Computed values

crystal  space group  system  functional  remark  result
polar orthorhombic (Pca21) Hf0.5Zr0.5O2 with Gd on 6.25% of the cation sites and compensating vacancies on 1.56% of the O sites  -  (001) film at +1% biaxial strain, one quasi-random Hf15Zr15Gd2O63 cell  r2SCAN  not checked against measurements  lattice constant a 5.337 Å; lattice constant b 5.121 Å; lattice constant c 5.081 Å
amorphous SiBCN with 8 at.% H (Si28B24N54C8H10 model)  -  reaction B-C + NH3 → B-NH2 + H-C of one molecule with one B-C bond, single typical site: bond length 1.55 Å, B under attack with 2 N and 1 C neighbors, departing C with 2 B and 2 Si neighbors at 99°, 111° and 118° to the bond  PBE0-D3(BJ) on r²SCAN+rVV10 geometries  the same calculation in r2SCAN+rVV10 missed its lab check on reaction energies; the glass is a bond-switching model; this glass's gap and easiest reactions may be those of defects  reaction energy (from the free gas and the empty glass, negative if favourable) 0.02 eV
+2 charge state of the peroxide created when holes self-trap in an amorphous InGaZnO4 model cooled at 3 K/ps  -  within a few Å of a VBM O site, initial bond lengths: O–Ga 1.82 Å, O–Zn 1.89 and 1.90 Å  DD-PBE0  a learned potential made the glass; not checked against measurements, and a related check on crystals missed; one site in one model  transition level below conduction band (+2/0) 2.13 eV; transition level above valence band (+2/0) 1.55 eV
silicon  Fd-3m, No. 227  Ni dopant on the Si lattice site at the Shockley partial with 30° between its line and Burgers vector, Burgers vector 1/6⟨112⟩, line along ⟨110⟩, glide plane (111), core structure: glide set, with its core atoms paired along the line, one defect per 15.4 Å of line  HSE06 on r²SCAN geometries  not checked against measurements  transition level above the bulk valence band (-1/-2, in the bulk) 1.09 eV